DFT results

Formula & Symmetry & Functional & Theoretical minimum direct energy gap [eV] \\
\hline
monoclinic Cd$_{8}$Se$_{5}$Te$_{3}$ & Cm & r2SCAN+rVV10 & 0.876 \\
hexagonal CaCdHP & P6$_{3}$mc & HSE06 & 2.326 \\